Calculated properties

We ran HSE06 on r2SCAN geometries on an O atom (bonded to 2 Ga and 1 Zn; 2.87 Å from the defect) at an O vacancy holding one H (charge +1; as H on metal; the missing O was bonded to 2 In, 1 Ga and 1 Zn; nearest metals Ga at 2.0 Å, In at 2.0 Å, In at 2.5 Å, Zn at 2.8 Å and Zn at 3.5 Å) in reduced-density amorphous InGaZnO4 (ρ = 4.75 g cm⁻³) (remark: such values missed their lab check; a learned potential made the glass) and found that its ¹⁷O quadrupole coupling C_Q (eQV_zz/h) is 5.09 MHz.